Calculated properties

Compound  Symmetry  Case  Functional  Remark  Result
Zn4GeSiO8  P3m1  -  SevenNet-l3i5 (machine-learned potential)  -  c11 115.8 GPa; c12 121.9 GPa; c13 77.25 GPa; c33 278.5 GPa; c44 36.69 GPa
BaAu4Sb2  R-3m  -  MACE-MPA-0 (machine-learned potential)  -  c11 78.76 GPa; c12 69.14 GPa; c13 34.96 GPa; c33 45.72 GPa; c44 6.44 GPa
PbCdSe2  P3m1  -  MACE-MPA-0 (machine-learned potential)  -  c11 37.90 GPa; c12 23.34 GPa; c13 24.45 GPa; c33 50.55 GPa; c44 -6.45 GPa
Ti2Fe4SnC  P4/mmm  -  PET-OMat-S (machine-learned potential)  -  c11 288.7 GPa; c12 146.0 GPa; c13 164.7 GPa; c33 262.6 GPa; c44 -133.3 GPa
Cr2OSe  R-3m  -  PET-OMat-S (machine-learned potential)  not the ground state  c11 105.9 GPa; c12 88.85 GPa; c13 67.52 GPa; c33 154.2 GPa; c44 7.51 GPa
AgCu2Al  F-43m  -  SevenNet-0 (machine-learned potential)  -  c11 109.1 GPa; c12 129.7 GPa; c44 39.63 GPa
NaBrF  I4/mmm  -  LDA  doubtful: the cell is unstable against strain in DFT  c11 77.89 GPa; c12 4.92 GPa; c13 15.95 GPa; c33 107.3 GPa; c44 -13.81 GPa
CaSrO2  P4/mmm  -  PBE  doubtful: the cell is unstable against strain in DFT  c11 221.3 GPa; c12 90.13 GPa; c13 -23.28 GPa; c33 120.8 GPa; c44 -25.02 GPa
MgPd  Pm-3m  on the lattice of MgAu  EAM (force field)  -  c11 53.93 GPa; c12 66.90 GPa; c44 52.20 GPa
GaAlNP  P-6m2  -  PET-OMAD-S (machine-learned potential)  -  c11 113.3 GPa; c12 165.0 GPa; c13 71.95 GPa; c33 189.0 GPa; c44 54.18 GPa
CoMo  Pm-3m  -  PBE  doubtful: the cell is unstable against strain in DFT  c11 177.6 GPa; c12 252.8 GPa; c44 112.2 GPa
KNaO8I2  R-3m  -  PBEsol  doubtful: the cell is unstable against strain in DFT  c11 26.68 GPa; c12 6.96 GPa; c13 8.35 GPa; c33 42.50 GPa; c44 -8.67 GPa
Pb3Hg3S3TeSe2  P31m  -  PET-OMAD-S (machine-learned potential)  -  c11 43.16 GPa; c12 21.82 GPa; c13 12.74 GPa; c33 42.20 GPa; c44 -17.32 GPa
TiYO3  P3m1  -  SevenNet-0 (machine-learned potential)  doubtful: it relaxed to a cell whose proportions differ from the given one's by over 8%  c11 175.9 GPa; c12 152.9 GPa; c13 67.38 GPa; c33 103.3 GPa; c44 34.44 GPa
Cd2BiCl  R-3m  -  PET-OMat-S (machine-learned potential)  -  c11 19.48 GPa; c12 39.09 GPa; c13 28.16 GPa; c33 46.00 GPa; c44 -2.05 GPa
NaCuRe2O8  I-4  -  SevenNet-l3i5 (machine-learned potential)  -  c11 34.49 GPa; c12 46.10 GPa; c13 38.63 GPa; c33 41.90 GPa; c44 -5.97 GPa
Sr2RuGeO6  I4/m  -  MACE-MPA-0 (machine-learned potential)  -  c11 252.5 GPa; c12 86.69 GPa; c13 116.4 GPa; c33 225.1 GPa; c44 -57.13 GPa
RuPd2NiSi2  P3m1  -  PET-OMat-S (machine-learned potential)  -  c11 210.9 GPa; c12 282.9 GPa; c13 125.8 GPa; c33 104.4 GPa; c44 28.54 GPa
ScTaO4  I4_1/a  -  MACE-MPA-0 (machine-learned potential)  doubtful: the cell is unstable against strain in DFT  c11 -394.2 GPa; c12 853.4 GPa; c13 52.98 GPa; c33 194.5 GPa; c44 -49.16 GPa
CuBiO2  R-3m  -  MACE-MPA-0 (machine-learned potential)  -  c11 89.12 GPa; c12 202.8 GPa; c13 76.50 GPa; c33 76.63 GPa; c44 -70.11 GPa
HfSi4C5  P3m1  -  PET-MAD-S 1.6 (machine-learned potential)  -  c11 403.9 GPa; c12 113.1 GPa; c13 81.88 GPa; c33 466.6 GPa; c44 -27.61 GPa
bcc Ni  -  -  LDA  doubtful: the cell is unstable against strain in DFT  c11 203.0 GPa; c12 249.9 GPa; c44 175.8 GPa
LiAgIn2  F-43m  -  PET-MAD-S 1.6 (machine-learned potential)  -  c11 37.89 GPa; c12 52.03 GPa; c44 15.52 GPa
Cu2AgSn2  P3m1  -  SevenNet-l3i5 (machine-learned potential)  -  c11 88.41 GPa; c12 88.15 GPa; c13 61.13 GPa; c33 119.4 GPa; c44 12.98 GPa
Nb  Fm-3m  -  PBEsol  doubtful: the cell is unstable against strain in DFT  c11 -24.48 GPa; c12 276.6 GPa; c44 -70.53 GPa
BiAsO4  I-4  -  MACE-MPA-0 (machine-learned potential)  doubtful: the cell is unstable against strain in DFT  c11 1.25 GPa; c12 19.17 GPa; c13 7.66 GPa; c33 8.07 GPa; c44 -6.67 GPa
Co2NI  P-4m2  -  PET-MAD-S 1.6 (machine-learned potential)  -  c11 123.8 GPa; c12 112.9 GPa; c13 54.17 GPa; c33 140.5 GPa; c44 -6.06 GPa
CuBeAs  P63/mmc  -  PBEsol  doubtful  c11 -95.36 GPa; c12 474.9 GPa; c13 83.34 GPa; c33 138.8 GPa; c44 3.86 GPa
ZnPbSeTe  P3m1  -  WC  doubtful: the cell is unstable against strain in DFT  c11 62.67 GPa; c12 29.04 GPa; c13 23.20 GPa; c33 68.12 GPa; c44 -24.88 GPa
CeOSe  F-43m  -  LDA  doubtful: the cell is unstable against strain in DFT  c11 157.6 GPa; c12 73.30 GPa; c44 -654.4 GPa
Ti3Mo  Fm-3m  -  MACE-MPA-0 (machine-learned potential)  -  c11 106.1 GPa; c12 109.4 GPa; c44 9.01 GPa
Ga2AlN2Sb  P3m1  -  LDA  doubtful: the cell is unstable against strain in DFT  c11 212.4 GPa; c12 89.20 GPa; c13 26.17 GPa; c33 86.73 GPa; c44 -36.48 GPa